crystal & system & method & remark & infrared intensity (per cell, field normal to the surface) [km/mol] \\
\hline
amorphous SiO2 with 4.1 OH per nm² & band of the Si-O stretch of O bonded to Hf and Si (one mode per cell) at the reacting site after the step O-H* + O-Hf(OMe)3* → (O)2Hf(OMe)2* + MeOH (earlier: Hf(OMe)4 monomer binds at O-H and loses OMe as MeOH), 1.5 nm² cell & PBEsol & not checked against measurements; one small patch, and a learned potential made the glass; the product may have lower forms & 20 \\